Calculated properties

Q: What does r2SCAN+rVV10 give for the V(Te)⁰ defect in Ag3 Cs1 Te2 (C2/m, monoclinic) (Te-rich growth conditions)?
A: The E_f is 1.88 eV.

Q: What does r2SCAN+rVV10 give for the V(Pd)⁰ defect in Nb2 Pd3 Se8 (Pbam, orthorhombic) (Pd-rich growth conditions)?
A: The E_f is 2.32 eV.

Q: What does r²SCAN give for a neutral N vacancy in ScZr3N4 (Pm-3m) (N-rich)?
A: The E_f is 3.70 eV.

Task: estimate the r2SCAN+U result for the V(O)⁰ defect in B1 Li1 Ni1 O3 (P-6, hexagonal) (O-rich growth conditions).
Answer: E_f 6.01 eV

Task: estimate the r2SCAN+rVV10 result for the V(Te)⁰ defect in Ge1 Na1 Te2 (P-1, triclinic) (Te-rich growth conditions).
Answer: E_f 0.71 eV

Task: estimate the r2SCAN+U result for the V(Zn)⁰ defect in Ag2 Mo3 O12 Zn2 (P1, triclinic) (Zn-rich growth conditions).
Answer: E_f 4.88 eV

Q: What does r²SCAN give for the V(Se)⁰ defect in Ga1 Ho3 Se2 (Immm, orthorhombic) (Se-rich growth conditions)?
A: The E_f is 4.95 eV.

Task: estimate the r2SCAN+rVV10 result for the V(Se)⁰ defect in Se3 Te1 Zn4 (R3m, rhombohedral) (Se-rich growth conditions).
Answer: E_f 3.88 eV

Q: What does r²SCAN give for the Vac(O)⁰ defect in O19 Sr8 V6 (C2/m, monoclinic) (O-rich growth conditions)?
A: The E_f is 3.85 eV.

Q: What does r2SCAN+rVV10 give for the Vac(Se)⁰ defect in Fe1 Se5 V2 (Cmcm, orthorhombic) (Se-rich growth conditions)?
A: The E_f is 1.21 eV.

Q: What does r²SCAN give for a neutral O vacancy in BaCd2O3 (Pmmn) (O-rich)?
A: The E_f is 3.26 eV.

Task: estimate the r²SCAN result for the V(Nb)⁰ defect in Nb2 O9 Sr4 (P63/m, hexagonal) (Nb-rich growth conditions).
Answer: E_f 13.62 eV

Task: estimate the r²SCAN result for a neutral O vacancy in Bi2GeO5 (Cmc21) (O-rich).
Answer: E_f 3.13 eV

Q: What does r²SCAN give for the V(Zn)⁰ defect in As1 Ga1 S1 Zn1 (R3m, rhombohedral) (Zn-rich growth conditions)?
A: The E_f is 2.82 eV.

Task: estimate the r²SCAN result for the V(Cu)⁰ defect in Cu1 La1 S2 (P21/c, monoclinic) (Cu-rich growth conditions).
Answer: E_f 0.49 eV

Task: estimate the r2SCAN+rVV10 result for a neutral Te vacancy in InTe (P63/mmc) (Te-rich).
Answer: E_f 2.44 eV

Q: What does r²SCAN give for the V(Y)⁰ defect in Pt2 Sn1 Y1 (P63/mmc, hexagonal) (Y-rich growth conditions)?
A: The E_f is 5.07 eV.

Q: What does PBEsol give for the V(Sc)⁰ defect in Pd5 Sc6 Tc1 (Cmmm, orthorhombic) (Sc-rich growth conditions)?
A: The E_f is 2.85 eV.

Q: What does r²SCAN give for the V(Y)⁰ defect in mullite-type YMn2O5 (Y-rich growth conditions)?
A: The E_f is 11.38 eV.

Task: estimate the r2SCANh result for the V(O)⁰ defect in O13 Pb4 Te1 Ti3 (R3m, rhombohedral) (O-rich growth conditions).
Answer: E_f 2.70 eV

Q: What does r²SCAN give for the V(Cr)⁰ defect in Cr1 Rh2 Te4 (C2/m, monoclinic) (Cr-rich growth conditions)?
A: The E_f is 0.03 eV.

Q: What does HSE06 give for a neutral O vacancy in La4Ga6O15 (Ima2) (O-rich)?
A: The E_f is 4.74 eV.

Q: What does r2SCAN+rVV10 give for the V(Ga)⁰ defect in Cu1 Ga1 Mg2 Se4 (Pmn21, orthorhombic) (Ga-rich growth conditions)?
A: The E_f is 3.98 eV.

Q: What does r2SCAN+rVV10 give for a neutral Cd vacancy in MgCd2S3 (Cmc21) (Cd-rich)?
A: The E_f is 4.60 eV.